YScN₂ (010) surface (C2/m, No. 12), 8.3 Å thick; PBE; IP: 2.95 eV
CuSb₄AlTe₈ (C2/m, No. 12), atomically thin sheet, 2L; rev-vdW-DF2; IP: 3.60 eV
SbGaSe2Te (R3m), sheet, 1 layer; LDA (remark: doubtful); IP: 4.68 eV
Li2NbBiO6 (R-3), (11-20) surface, 7.8 Å film; vdW-DF-cx; IP: 6.96 eV
WSSe, atomically thin sheet; RPBE (remark: doubtful); IP: 4.86 eV
In₂GaP₃ (112̄0) surface (P3m1, No. 156), 4.1 Å thick; PBEsol; IP: 5.48 eV
diamond-cubic Ge (Fd-3m), (001) surface, 8.5 Å film, hydrogen-capped; MS2; IP: 5.02 eV
BaSrNF (112̄0) surface (R3m, No. 160), 3.8 Å thick; PBE+D4; IP: 1.98 eV
hexagonal GeO₂ (0001) surface, 7.6 Å thick; PBE; IP: 8.19 eV
AgLiCl₂ (101̄0) surface (R3̄m, No. 166), 7.5 Å thick; PBE; IP: 6.32 eV
BiNbS₂Se₂ (Pm, No. 6), atomically thin sheet, 2L; HSE06 (remark: doubtful); IP: 5.73 eV
Pb₆S₃SeTe₂ (110) surface (P2/m, No. 10), 11.5 Å thick; LDA; IP: 4.78 eV